Computed values

| Crystal | Case | Functional | Remark | Log10 of the rate of crossing the barrier in s⁻¹ (from the gas at 1 Torr, per free site, 25 °C) | Log10 of the rate of crossing the barrier in s⁻¹ (from the gas at 1 Torr, per free site, 250 °C) | Log10 of the rate of crossing the barrier in s⁻¹ (from the gas at 1 Torr, per free site, 600 °C) | Log10 of the rate constant of crossing the barrier in s⁻¹ (from the adsorbed state, 25 °C) | Log10 of the rate constant of crossing the barrier in s⁻¹ (from the adsorbed state, 250 °C) |
|---|---|---|---|---|---|---|---|---|
| Si(100)-(2×1), with one F on each dimer atom | etch step (*Si)2(*SiF)SiF + ClF(g) → (*Si)(*SiF)SiF2 + *SiCl (ClF breaking the Si-Si back bond), 1.18 nm² cell | transition-state theory on HSE06-D3(BJ)//r2SCAN+rVV10 | r2SCAN+rVV10 missed its lab check on barriers; a lower path may exist | -5.6 | -2.0 | 0.1 | 1.2 | 6.2 |